Computed values

6R-TaS2 (R3m); LDA; mean density of states in a window of roughly ±0.2 eV centred on EF 0.596 states/eV per atom
InGeSb (Cm); GGA-PBEsol; calculated energy band gap 0.0 eV
CrTi5ZrN7 (R3m); HSE06; total magnetic moment per atom 0.1 μB per atom
Ti3MoSe8 (P-3m1); rev-vdW-DF2; formation energy from the elements -1.0 eV per atom